Al4NPAs2 in P-42m was studied in LDA, where its formation energy equals -0.6 eV per atom. Na4AuIBrCl in P2/m was studied in r²SCAN, where its mean distance from Br to its 6 nearest neighbours equals 2.980 Å and its mean distance from I to its 6 nearest neighbours equals 3.140 Å. PbGe in C2/m (at 2 GPa) was studied in PBEsol, where its density of states within about 0.2 eV of the Fermi level equals 0.140 states/eV per atom. Within LDA, L12 Pd3Sn (-1.5% biaxial strain in the (111) plane) is found to have a lowest optical phonon at the zone centre (negative if imaginary) of 115.5 cm⁻¹.